Crystal, Space group, System, Functional, Remark, Result
SSb2Se2, No. 166, -, r2SCAN+rVV10, -, volume 26 Å³/atom
MgP4O6Cl10, P-1, -, r2SCAN+rVV10, -, calculated band gap 4.3 eV
Ba3CrO6, Cmc21, carriers: electrons, "HSE06 with spin-orbit coupling where it matters, over all directions", -, mean electron effective mass 14.54 m_e
GdCuSb2, P4/nmm, -, r2SCAN+rVV10, -, volume 23 Å³/atom
Cd3STe2, No. 156, -, r2SCAN+rVV10, -, energy of the cheapest swap of two unlike atoms 3.24 eV
titanium trisulfide, No. 11, F interstitial (F(i)), "r2SCAN+rVV10, against HSE06's band edges", -, "defect's donor level, below the conduction-band bottom 0.50 eV; defect's acceptor level, above the valence-band top 0.59 eV; defect's deepest level, from the nearer band edge 0.50 eV"
Mg2Sb2Sr, No. 164, -, r²SCAN, -, shear modulus 29 GPa; Young's modulus 71 GPa
AsCoHNd, No. 129, -, r²SCAN, 4f levels left out, calculated band gap 0.0 eV
Ge8LiNd2Ni11, No. 38, non-spin-polarized, r²SCAN, 4f levels left out, calculated band gap 0.0 eV
Bi3Hf4Te, No. 59, -, r2SCAN+D4, -, volume 26 Å³/atom
SnSb2Te4, R-3m, -, rev-vdW-DF2, -, calculated band gap 0.1 eV
(-111) FP5Sr8 surface, No. 1, -, r2SCAN+rVV10, -, surface energy 0.7 J/m2
Sc4SbS3, R-3m, (01-18) surface, r²SCAN, "on (01−18), N next to Sc, H to Sb and Sc", barrier to splitting gaseous NH3 in r2SCAN 0.64 eV; barrier to splitting adsorbed NH3 in r2SCAN 1.62 eV; transition-state energy for splitting NH3 in r2SCAN 0.637 eV
C2NY6, No. 12, -, r²SCAN, -, bulk modulus 69 GPa
BaPbBi4Nb4O18, Amm2, -, r²SCAN, -, flatness of the equilibrium shape 1.02
Ga2P4SiZn, No. 121, -, r²SCAN, -, surface energy of the lowest termination of (001) 1.137 J/m²